First-principles data

| Crystal | Symmetry | Case | Functional | Remark | Result |
|---|---|---|---|---|---|
| Zr2AlSi2 | Immm | - | DFT-PBEsol | - | D(E) averaged from about 0.2 eV below to about 0.2 eV above EF 0.431 states/eV per atom; polycrystalline shear modulus in the Voigt-Reuss-Hill approximation 85.41 GPa; polycrystalline Young's modulus (Hill) 213.2 GPa; Poisson's ratio (Hill) 0.248; polycrystalline longitudinal elastic wave velocity vl 6.983 km s⁻¹; aggregate shear-wave velocity VS 4.043 km s⁻¹ |
| (110) Fe₅PtPd₃Ni surface | P4mm, #99 | d_slab = 3.7 Å | DFT-PBEsol | - | D(E) averaged from about 0.2 eV below to about 0.2 eV above EF 1.027 states/eV per atom; spin polarisation in the vicinity of the Fermi level -66.64 %; largest on-site spin moment 3.104 μB |
| (11-20) Ni₇Cu₂ surface | P-31m, #162 | d_slab = 4.3 Å | DFT (LDA) | - | D(E) averaged from about 0.2 eV below to about 0.2 eV above EF 1.817 states/eV per atom; spin polarisation in the vicinity of the Fermi level -73.40 %; largest on-site spin moment 0.668 μB |
| Hf₆VAs₂ | P-62m, #189 | - | DFT-PBEsol | - | D(E) averaged from about 0.2 eV below to about 0.2 eV above EF 0.672 states/eV per atom; polycrystalline shear modulus in the Voigt-Reuss-Hill approximation 62.78 GPa; polycrystalline Young's modulus (Hill) 163.2 GPa; c11 214.3 GPa; c12 118.7 GPa; c13 98.84 GPa |
| (110) Y₄ScCu₅ surface | P4/mmm, #123 | d_slab = 9.6 Å | DFT-r2SCAN | - | D(E) averaged from about 0.2 eV below to about 0.2 eV above EF 0.872 states/eV per atom |
| (10-11) Y₂C electride surface | - | d_slab = 15.2 Å | DFT-PBEsol | - | D(E) averaged from about 0.2 eV below to about 0.2 eV above EF 0.950 states/eV per atom |
| 1T-TaS2 | P-3m1 | - | rev-vdW-DF2 | - | D(E) averaged from about 0.2 eV below to about 0.2 eV above EF 0.501 states/eV per atom; average Fermi velocity 5.249 10⁵ m/s |
| SnTe₃ | P4/nmm, #129 | - | DFT-PBEsol | - | D(E) averaged from about 0.2 eV below to about 0.2 eV above EF 0.447 states/eV per atom |
| Pd3CuGa2 | P4/mmm | (110) surface, 6.6 Å film | DFT-r2SCAN | doubtful | D(E) averaged from about 0.2 eV below to about 0.2 eV above EF 0.229 states/eV per atom |
| NbPt₃Al₂ | P4/mmm, #123 | - | r2SCAN+SOC | - | D(E) averaged from about 0.2 eV below to about 0.2 eV above EF 0.461 states/eV per atom |
| (100) BaPtSi₃ surface | I4mm, #107 | d_slab = 11.0 Å | GAM | - | D(E) averaged from about 0.2 eV below to about 0.2 eV above EF 0.442 states/eV per atom |
| (10-10) Y₂ScGa₆ surface | P6/mmm, #191 | d_slab = 19.0 Å | DFT-PBEsol | - | D(E) averaged from about 0.2 eV below to about 0.2 eV above EF 0.508 states/eV per atom |